DFT results

α-cristobalite SiO2(101) with 4.9 single silanols per nm², band of the antisymmetric Si-C stretch of CH3 bonded to Si (mixed with the rock of CH3 bonded to Si; 2 modes per cell) at the reacting site before the step O-SiMe3* + AlCl3 → O-AlCl2* + SiMe3Cl (earlier: SiMe3(NMe2) binds at O-H and loses NMe2 as HNMe2), 1.6 nm² cell by DFT-PBEsol (remark: not checked against measurements; less sure, as it couples to atoms that were held; rough, from few k-points) -> absolute IR intensity A per cell (E ∥ surface, both directions summed) 140 km/mol
bare (111)-oriented nickel surface, ordered monolayer of the alkyne C14H26 (R-C≡CH → RCC* + ½ H2, R = dodecyl), 4.81 × 10¹⁴ molecules/cm², 1 per cell by optB88-vdW on rev-vdW-DF2 geometries (remark: not checked against measurements) -> reaction energy per molecule relative to the uncoated surface and gas-phase molecules (negative = favorable) -3.01 eV
diamond (Fd-3m) with Bi on 0.781% of the C sites (1.4×10²¹ cm⁻³), periodic array of neutral dopants, at the undoped r2SCAN lattice, no spin-orbit coupling by LAK on r2SCAN geometries (remark: not checked against measurements; its carriers are neither clearly free nor bound) -> theoretical Δ(EC − EV) on doping for the host-like band edges -0.362 eV
AlP (F-43m) with Ge on 6.25% of the P sites (1.5×10²¹ cm⁻³), periodic array of neutral dopants, at the undoped r2SCAN lattice, no spin-orbit coupling by DFT-r2SCAN (remark: not checked against measurements; its carriers are neither clearly free nor bound; the valence band edge is ill-defined) -> theoretical average position of the impurity-derived gap band with respect to the valence band top 0.17 eV, theoretical energy of the in-gap impurity band bottom with respect to the valence band edge -0.12 eV, theoretical E_top − E_VBM for the impurity band in the gap 0.45 eV, filling fraction of the dopant-induced band in the gap 76 %, dopant (Ge) contribution to the in-gap defect band 30 %, fraction of the in-gap impurity band localized on the nearest neighbors of Ge 16 %
ordered Hf0.5Zr0.5O2 (No. 7), substitutional nitrogen impurity at the oxygen site paired with a substitutional strontium impurity at the hafnium site, polar orthorhombic phase, Hf and Zr in alternate (001) planes, charge +2, spin 1/2, on the O site with 2 Hf and 1 Zr at a mean 2.11 Å, about C1 symmetry, nucleus: Zr with 6 O at 1.99 to 2.48 Å and 1 N at 2.23 Å, 2.23 Å from the atom with the most spin by r2SCAN on HSE06 geometries -> ⁹¹Zr nuclear quadrupole coupling constant (NQCC) 71.6 MHz, integrated spin magnetization in the atom's Voronoi volume 0.018 electrons
cubic diamond (C), beryllium-vacancy complex, M_tot = 1 μ_B at q = +1, M_tot = 0 μ_B at q = 0 by DD-r2SCAN -> configuration coordinate displacement ΔQ for the +1/0 transition 0.57 amu^½ Å, maximum displacement of any atom between the q = +1 and q = 0 geometries 0.12 angstrom
ferroelectric orthorhombic HfO2, substitutional lutetium impurity at the hafnium site, charge +1, spin 1, about C1 symmetry, nucleus: Lu with 7 O at 2.13 to 2.39 Å, part of the defect, 2.35 Å from the atom with the most spin by PBEsol on HSE06 geometries (remark: a lower, rearranged state exists; the electron may be partly the host's own) -> integrated spin magnetization in the atom's Voronoi volume 0.019 electrons
ZnTe, substitutional phosphorus impurity at the tellurium site paired with a hydrogen interstitial defect, global-minimum configuration found for each charge state by DD-r2SCAN (remark: the pair may not be bound; not checked against measurements) -> (0/2−) level relative to the valence band maximum 1.97 eV, dε(0/-2)/dP, referenced to the VBM -26 meV/GPa, pressure coefficient of EC − ε(0/-2) 132 meV/GPa
W (No. 229), P_W at a ⟨100⟩-type edge dislocation, b = ⟨100⟩, line direction ⟨011⟩, slip plane (011), defect spacing of 8.9 Å along the line by DFT-PBEsol -> distance between P and its closest neighboring atom in the bulk 2.71 angstrom, net charge on the phosphorus atom from Löwdin population analysis, in the bulk -0.12 e
Mn substituting for Al at the coincidence interface of Al-terminated θ-CuAl2(001) with Ta-terminated WC-type TaN(0001), one solute atom per 1.08 nm², matched at 3:15 surface cells, rotated by 15°, TaN strained by 0.1% and -3.7% by DFT-PBEsol (remark: the same calculation in r2SCAN missed its lab check; an idealized interface, with no sites tried inside the TaN; the fracture surfaces are metastable; the conductor would break within itself first) -> Rice-Wang change in work of separation per solute atom, solute on the TaN fracture surface (negative if embrittling) 0.81 eV
chlorine interstitial (Cl_i) in amorphous In-Zn oxide with In:Zn = 1:5, Fermi energy at EC, chemical potential set by ½Cl2 by HISS (remark: a learned potential made the glass; not checked against measurements) -> root-mean-square deviation of the formation energy from its site average, charge -1 0.41 eV
GaN, substitutional ruthenium impurity at the gallium site, charge -1, spin 2, about Cs symmetry, nucleus: Ga with 4 N at 1.90 to 1.97 Å, 3.16 Å from the atom with the most spin, mean of 2 alike by r2SCAN on HSE06 geometries (remark: the ground state is unsure; the isotropic part lacks core polarization; in a test radical the isotropic part was over 25% off the all-electron value) -> A_iso(⁶⁹Ga) 9.44 MHz, ⁶⁹Ga anisotropic hyperfine parameter b (A∥ = a + 2b) 0.70 MHz
4H-SiC, substitutional rhenium impurity at the silicon site, 4H polytype, charge -1, on the Si site with 4 C at 1.89 to 1.90 Å, atom: C with 3 Si at 1.83 Å and 1 Re at 2.03 Å, 2.0 Å from the defect by DFT-r2SCAN -> ground-state partial charge on carbon from Bader analysis -2.47 e, Bader charge difference Δq of C (defective minus pristine crystal) 0.26 e
amorphous indium zinc oxide with an atomic In:Zn ratio of 1:3, O atom (bonded to 1 In and 3 Zn; 3.17 Å from the defect) at an O vacancy with one H 2.4 Å away (charge -1; as H on metal; the missing O was bonded to 1 In and 3 Zn; the metals nearest to the vacant site are In at 1.7 Å, Zn at 1.8 Å, Zn at 2.0 Å, Zn at 2.3 Å and In at 3.3 Å) by DFT-r2SCAN (remark: such values missed their lab check; a learned potential made the glass; it may ionize in a larger cell; metals trap two of the electrons, and in HSE06 such forms are almost never as stable as charge +1) -> ¹⁷O C_Q -2.53 MHz, quadrupolar asymmetry 0.74
amorphous Ga-Zn oxide (Ga:Zn = 2:1), Ga atom (bonded to 4 O at 1.83 to 1.90 Å), defect-free, quenched sample 4 by HSE06 on r2SCAN geometries (remark: such values missed their lab check; a learned potential made the glass) -> ⁷¹Ga NMR quadrupolar coupling parameter C_Q 20.0 MHz
the gas-phase dissociation Ru(CO)3(NCMe) → Ru(CO)2(NCMe) + CO, NCMe: acetonitrile by B2GP-PLYP-D3(BJ)//ωB97X-D3(BJ) (remark: not checked against measurements) -> D_0 1.57 eV
MgF2 (110) surface, reaction Mg(C2H5)* + F* → Mg vacancy + MgF(C2H5)(g) at a top Mg atom (originally bonded to 5 F), 1.58 nm² supercell by r2SCAN+rVV10 (remark: not checked against measurements) -> desorption energy of the volatile etch product 4.80 eV
amorphous Ga2O3, reaction Ga-O + H2S → Ga-SH + H-O of one molecule with one Ga-O bond, at one 1.85 Å bond picked as typical, with the attacked Ga bonded to 5 O, and the leaving O to 2 Ga at an angle of 126° to the bond by r2SCAN+rVV10 (remark: barely checked against measurements; a learned potential made the glass; other bonds change too; probably about 0.2 eV too low, to judge by coupled cluster on molecules; the search is unsure in glasses with a metal; the attacked bond doesn't fully break) -> TS energy (relative to the isolated molecule and bare glass) 1.92 eV, activation energy Ea from the lowest-energy pre-reaction state at the bond 0.45 eV
the reaction Al(dmap)(CH3)2* → Al(dmap)(CH3)* + CH3* on Al/Cu-terminated θ-CuAl2(101), dmap: 1-dimethylamino-2-propoxide by rev-vdW-DF2 (remark: the surface itself rearranges) -> length of the breaking Al-C bond in the transition state 2.12 angstrom, imaginary frequency of the transition state (magnitude, rigid slab) 46 cm-1, net charge on the adsorbate at the saddle point (Bader partitioning) -0.34 e, zero-point energy contribution to the forward activation barrier -0.02 eV
ferroelectric LiNbO3 (No. 161), substitutional manganese impurity at the lithium site by DFT-r2SCAN (remark: this charge state isn't settled) -> Bader charge of the Mn atom in charge state 0 1.55 e, Bader charge of the Mn atom in charge state -2 1.53 e
amorphous GeS2, reaction Ge-S + H2 → Ge-H + H-S of one molecule with one Ge-S bond, at one 2.33 Å bond picked for a low transition state, with the attacked Ge bonded to 4 S, and the leaving S to 3 Ge at angles of 76° and 81° to the bond, at the transition state by r2SCAN+rVV10 (remark: a learned potential made the glass; a higher saddle may lie on the way) -> Bader atomic charge Q of the attacked germanium centre 1.38 e, leaving S Bader charge -0.72 e, partial charge (Bader) on the attacking H of the molecule -0.17 e, QTAIM charge of the transferred H atom 0.17 e
self-trapped holes (a peroxide at charge +2) in amorphous Ga-Zn oxide (Ga:Zn = 1:5), on atoms within a few Å of an O site at the valence band maximum, originally bonded to Ga at 1.89 Å, Zn at 2.02 Å, Zn at 2.08 Å and Zn at 2.16 Å, Fermi level at the CBM, relative to the perfect film by HISS (remark: a learned potential made the glass; not checked against measurements, and a related check on crystals missed; a single hole may be bound too weakly; one site in one model; includes a lasting rearrangement of the glass; a lower form of another sort isn't counted) -> formation energy in charge state +1 2.79 eV
amorphous indium gallium oxide with an atomic In:Ga ratio of 2:1, O atom (bonded to 4 In; 3.95 Å from the defect) at an O vacancy (charge +2; the missing O was bonded to 4 In; nearest metals In at 2.3 Å, In at 2.3 Å, In at 2.5 Å, In at 2.7 Å and Ga at 3.8 Å) by DFT-r2SCAN (remark: not checked against measurements; a learned potential made the glass; without the cell's charged background, about 0.2 eV higher per unit of positive charge; with the core hole its sign may differ) -> initial-state O 1s core-level binding energy shift relative to the O average in the defect-free film 0.03 eV, O 1s binding energy shift without final-state effects, relative to the same atom in the absence of the defect -0.16 eV
theta-Al2O3 (C2/m), N on O's site, on the O site with 3 Al neighbours at a mean 1.83 Å, net spin 0 μB at charge +3 and 1 μB at charge +2 by DFT-HSE06 (remark: it has rearranged away from the named sites; the same atoms are lower as another defect; a lower electronic state was found; one vibration describes it poorly; such values missed their lab check) -> mean number of phonons emitted (Huang–Rhys factor) on relaxing in charge state +3 from the charge +2 geometry 24, energy of the effective phonon mode at charge +3, 1D configuration coordinate for the +3/+2 transition 74 meV, mean number of phonons emitted (Huang–Rhys factor) on relaxing in charge state +2 from the charge +3 geometry 88, energy of the effective phonon mode at charge +2, 1D configuration coordinate for the +3/+2 transition 57 meV
H2 adsorbed on Ru(0001) precovered with 2.9 CH2CHCH2 per nm², 1.02 nm² cell by optB88-vdW//rev-vdW-DF2 (remark: the same calculation in rev-vdW-DF2 missed its lab check on clean surfaces; it may split as it lands) -> shift in adsorption energy vs. the clean surface (positive if weaker) 0.10 eV
MFM capacitor at 0 V (ferroelectric: Pca21 Hf0.5Zr0.5O2 (001), both electrodes: Si-terminated CoSi2 (001)), 8 cation planes thick, ordered alloy, fluorite-type CoSi2 strained to fit the film, abrupt single-domain model, polarization counted from cubic fluorite, with 1/2 O added and 1/2 H added for each outermost cation at its top interface, polarized away from the top interface by PBEsol on r2SCAN+rVV10 geometries (remark: the same calculation in HSE06 missed its lab check; the electrode is strained by up to 5.1%; an electrode reconstructed) -> n-type Schottky barrier with polarisation pointing away from the interface 2.05 eV, electron barrier Φe at the interface with positive bound polarization charge 1.37 eV, hole SBH at the interface on the tail side of the polarization vector 1.96 eV, hole SBH at the interface on the head side of the polarization vector 2.65 eV
cubic SrTiO3 (Pm-3m) with H on 2.08% of the O sites (1.0×10²¹ cm⁻³), periodic array of neutral dopants, at the undoped r2SCAN lattice, no spin-orbit coupling by TASK on r2SCAN geometries (remark: the same calculation in HSE06 missed its lab check) -> theoretical Δ(EC − EV) on doping for the host-like band edges 0.162 eV
SiO2 on the polar planes of SiC (4H polytype), C atom (bonded to 1 H at 1.08 Å and 3 Si at 1.85 to 1.86 Å; bonded to the added H; 3.9 Å into the 4H-SiC from the interface at the Si face (0001) of 4H-SiC) at a Si vacancy with added 3 H (charge -1; 3.4 Å into the 4H-SiC from the interface at the Si face (0001) of 4H-SiC) in a stack by DFT-HSE06 (remark: one small model of the interface) -> C IAO charge (ground state) -1.00 e
amorphous indium gallium oxide with an atomic In:Ga ratio of 1:5, O atom (bonded to 1 In and 2 Ga at 1.85 to 2.20 Å), quenched sample no. 7, free of defects by HSE06 on r2SCAN geometries (remark: such values missed their lab check; a learned potential made the glass) -> ¹⁷O C_Q 4.70 MHz
CuCl in its bulk form (F-43m), etch reaction CuCl(s) + H(Me2amd)(g) → Cu(Me2amd)(g) + HCl(g) (Me2amd = N,N'-dimethylacetamidinate) by rev-vdW-DF2//r2SCAN+rVV10 (remark: only r2SCAN+rVV10 has a lab check's verdict) -> overall ΔE per removed atom 3.09 eV
solid Cr(C12H18)(CO)3 (C12H18 has SMILES Cc1c(C)c(C)c(C)c(C)c1C), molecular crystal, space group Pbca, Z = 8 by rev-vdW-DF2 -> mean r(Cr–C) 2.099 angstrom, shortest intermolecular oxygen–hydrogen contact distance 2.37 angstrom, shortest intermolecular carbon–hydrogen contact distance 2.68 angstrom, shortest intermolecular H···H distance 2.33 angstrom
In-Ga-Zn oxide (amorphous, 2:1:2 metal atomic ratio), O atom (bonded to 2 In and 1 Ga; 2.74 Å from the defect) at interstitial H (charge -1; as H on metal; nearest metals Zn at 1.7 Å, Zn at 1.7 Å, In at 3.2 Å, In at 3.2 Å and Zn at 3.5 Å) by DFT-r2SCAN (remark: such values missed their lab check; a learned potential made the glass; usually not the lowest form at this charge) -> ¹⁷O C_Q 6.09 MHz, quadrupolar asymmetry 0.55